| formula | space group | system | method | remark | result |
|---|---|---|---|---|---|
| CdPb3SSeTe2 | Fmmm, #69 | - | DFT-LDA | doubtful: it includes the strain energy of another functional's geometry | heat of formation -0.40 eV atom⁻¹ |
| cesium tetrabromogallate(1 0 0) surface | Pnma, #62 | 6.1 Å thick film | HSE12 | doubtful: it includes the strain energy of another functional's geometry | surface energy 0.03 J m-2 |
| Au8InSn2(0 0 1) surface | C2/m, #12 | 19.3 Å thick film | r2SCAN meta-GGA | doubtful: it includes the strain energy of another functional's geometry | surface energy 0.31 J m-2 |
| Pd5Ni2(1 0 0) surface | I4/mmm, #139 | 5.4 Å thick film | DFT (PBEsol) | - | surface energy 2.10 J m-2 |